[r2SCAN+D3(BJ)] YInSb2S8 (C2/m): avg. distance from In to its 6 NNs = 2.644 Å, avg. distance from Y to its 6 NNs = 2.712 Å
[r2SCAN meta-GGA] orthorhombic SrScInO4 (Cmc2_1): avg. distance from In to its 6 NNs = 2.216 Å
[HSE06 hybrid DFT] Sc4AlIn3O12 (P-1): avg. distance from In to its 6 NNs = 2.157 Å
[r2SCAN meta-GGA] LuInSi2O7 (C2): avg. distance from In to its 6 NNs = 2.180 Å, avg. distance from Lu to its 6 NNs = 2.232 Å
[r2SCAN meta-GGA] monoclinic Sc3Tl2InTe6 (C2/m): avg. distance from In to its 6 NNs = 3.409 Å, avg. distance from Tl to its 6 NNs = 3.426 Å
[rVV10] monoclinic InGaSb2Se2Te4 (Pm): avg. distance from In to its 6 NNs = 2.993 Å, avg. distance from Ga to its 6 NNs = 2.934 Å
[r2SCAN meta-GGA] monoclinic TlInBi2O8 (C2/m): avg. distance from In to its 6 NNs = 2.165 Å, avg. distance from Tl to its 6 NNs = 2.275 Å
[r2SCAN meta-GGA] Sc6InGa2S3 (C2/m): avg. distance from In to its 6 NNs = 2.928 Å, avg. distance from Ga to its 6 NNs = 2.871 Å
[HSE06 hybrid DFT] monoclinic AlInNb2O8 (P2): avg. distance from In to its 6 NNs = 2.136 Å, avg. distance from Al to its 6 NNs = 1.955 Å
[r2SCAN meta-GGA] monoclinic calcium indate (CaIn2O4) (P2_1/m): avg. distance from In to its 6 NNs = 2.186 Å
[DFT (PBEsol)] Y6In2GaP3 (C2/m): avg. distance from In to its 6 NNs = 3.159 Å, avg. distance from Ga to its 6 NNs = 3.120 Å
[r2SCAN meta-GGA] InGaV2O8 (C2/m): avg. distance from In to its 6 NNs = 2.170 Å, avg. distance from Ga to its 6 NNs = 1.981 Å
[HSE06 hybrid DFT] triclinic Sc4Al3InO12 (P-1): avg. distance from In to its 6 NNs = 2.115 Å
[HSE06+D3] monoclinic InCl2Br (C2/m): avg. distance from In to its 6 NNs = 2.582 Å